La2Pd3PtGa3Al3 [P3m1] was studied in DFT-PBE (remark: doubtful: it includes the strain energy of another functional's geometry), where its mixing enthalpy with respect to P6/mmm La2Pd4Ga3Al3 and P6/mmm La2Pt4Ga3Al3 equals -3.401 meV per atom.